Calculated properties

Task: estimate the r²SCAN result for an O atom (bonded to 4 Zn; 2.63 Å from the defect) at an O vacancy holding one H (charge -1; as H on metal; the missing O was bonded to 1 In and 2 Ga; nearest metals Ga at 1.6 Å, Ga at 1.8 Å, In at 2.3 Å, Zn at 3.2 Å and Zn at 3.2 Å) in low-density amorphous structure of InGaZnO4 at 4.75 grams per cubic centimetre (remark: such values missed their lab check; a learned potential made the glass; metals trap two of the electrons, and in HSE06 such forms are almost never as stable as charge +1).
Answer: quadrupole coupling C_Q of ¹⁷O 2.99 MHz and field-gradient asymmetry η 0.66

Task: estimate the HSE06 on r2SCAN geometries result for an O atom (bonded to 3 In and 1 Ga; 3.30 Å from the defect) at an O vacancy (charge +2; the missing O was bonded to 3 In; nearest metals In at 2.3 Å, In at 2.4 Å, In at 2.5 Å, In at 2.8 Å and Ga at 3.7 Å) in amorphous In-Ga-O with In:Ga = 3:1 (remark: such values missed their lab check; a learned potential made the glass).
Answer: quadrupole coupling C_Q of ¹⁷O -2.10 MHz

Q: What does r²SCAN give for an O atom (bonded to 1 In, 1 Ga and 1 Zn; 3.24 Å from the defect) at interstitial H (charge +1; as a hydroxyl; nearest metals In at 2.4 Å, In at 2.5 Å, Ga at 2.6 Å, In at 2.8 Å and In at 3.0 Å) in amorphous oxide with a metal composition of In:Ga:Zn = 2:1:1 (remark: such values missed their lab check; a learned potential made the glass)?
A: The quadrupole coupling C_Q of ¹⁷O is 4.56 MHz and the field-gradient asymmetry η is 0.50.

Q: What does r²SCAN give for an O atom (bonded to 2 In and 1 Zn at 1.87 to 2.32 Å) in amorphous oxide with a metal composition of In:Ga:Zn = 10:1:1 (sample 1, generated by quenching, no defect introduced) (remark: such values missed their lab check; a learned potential made the glass)?
A: The quadrupole coupling C_Q of ¹⁷O is 5.26 MHz and the field-gradient asymmetry η is 0.62.

Q: What does HSE06 on r2SCAN geometries give for an O atom (bonded to 3 Ga at 1.80 to 1.95 Å) in amorphous In-Ga-O with In:Ga = 1:5 (sample 2, generated by quenching, no defect introduced) (remark: such values missed their lab check; a learned potential made the glass)?
A: The quadrupole coupling C_Q of ¹⁷O is 4.99 MHz.

Q: What does r²SCAN give for an O atom (bonded to 3 In at 2.05 to 2.12 Å) in amorphous In-Zn-O with In:Zn = 1:1 (sample 4, generated by quenching, no defect introduced) (remark: such values missed their lab check; a learned potential made the glass)?
A: The quadrupole coupling C_Q of ¹⁷O is 5.42 MHz and the field-gradient asymmetry η is 0.49.

Q: What does r²SCAN give for an O atom (bonded to 2 In and 2 Zn; 3.95 Å from the defect) at interstitial H (charge -1; as a hydroxyl; nearest metals Ga at 2.4 Å, Ga at 2.5 Å, In at 2.6 Å, Zn at 3.0 Å and In at 3.1 Å) in amorphous oxide with a metal composition of In:Ga:Zn = 5:1:3 (remark: such values missed their lab check; a learned potential made the glass; it may ionize in a larger cell; metals trap two of the electrons, and in HSE06 such forms are almost never as stable as charge +1; includes a lasting rearrangement of the glass)?
A: The quadrupole coupling C_Q of ¹⁷O is -2.47 MHz and the field-gradient asymmetry η is 0.59.